Computed values

r2SCAN gives Er2CuGe4O12 [P-1] a total magnetic moment μ_tot excluding 4f electrons of 1 μB per formula unit and a magnetization excluding 4f moments of 0.047 T.

r2SCAN gives MnIrCuGa [F-43m] a real part of the dielectric function at 633 nm of 3.1 and an imaginary relative permittivity (2nk) at 633 nm of 25.